Simulation summary

r2SCAN+D3(BJ)-ATM run on Ba2ZrSnO6 (space group P4/mmm), neutral Sn_i center, 30 atoms per supercell, pure elements as reference (remark: doubtful: it includes the strain energy of another functional's geometry) finished: formation energy = 9.29 eV
DFT-r2SCAN run on Ta2Mo2Se7Te (space group Pm), neutral Mo_Ta center (next to 4 Se and 2 Te), 24 atoms per supercell, pure elements as reference (remark: doubtful: it includes the strain energy of another functional's geometry) finished: formation energy = 0.29 eV
DFT-HSE06 run on Sr2IrZn (space group R3m), neutral Sr_i center, 28 atoms per supercell, pure elements as reference (remark: doubtful: it includes the strain energy of another functional's geometry) finished: formation energy = 1.90 eV
DFT-r2SCAN run on InGa5AlAs7 (space group R3m), neutral V_Ga center (site 2 of 5), 42 atoms per supercell, pure elements as reference (remark: doubtful) finished: formation energy = 3.78 eV
DFT-r2SCAN run on LaFeAl11 (space group P-1), neutral H_i center, 26 atoms per supercell, pure elements as reference finished: formation energy = 0.24 eV
DFT (LDA) run on LiCaAs (space group P4/nmm), neutral As_Li center, 24 atoms per supercell, pure elements as reference (remark: doubtful: it includes the strain energy of another functional's geometry) finished: formation energy = 2.30 eV
vdW-DF2 run on Li2MnZrSe4 (space group P2/m), neutral Zr-on-Li antisite (site 1 of 2), 32-atom cell, from the pure elements (remark: not the ground state; doubtful: it includes the strain energy of another functional's geometry) finished: formation energy = 0.93 eV
DFT-r2SCAN run on TiPt2Al (space group P4/mmm), neutral V_Ti center, biaxially strained by -1% in the (001) plane, supercell of 48 atoms, pure-element chemical potentials finished: formation energy = 1.71 eV
MS0 run on InSbSTe2 (space group P1), neutral In vacancy (site 2 of 2), 30-atom cell, from the pure elements (remark: doubtful: it includes the strain energy of another functional's geometry) finished: formation energy = 1.78 eV
r2SCAN+SOC run on In3Ga3AlSb7 (space group P1), neutral Al_In center (site 1 of 3), 28 atoms per supercell, pure elements as reference (remark: doubtful: it includes the strain energy of another functional's geometry) finished: formation energy = -0.04 eV
DFT-r2SCAN run on Au4Zn3In (space group P4/mmm), neutral V_Zn center (site 2 of 3), 32 atoms per supercell, pure elements as reference finished: formation energy = 0.38 eV
MACE-MPA-0+D3(BJ) (machine-learned potential) run on C3Se2Cl4 (space group P21/m), neutral V_Se center, 36 atoms per supercell, pure elements as reference finished: formation energy = 1.07 eV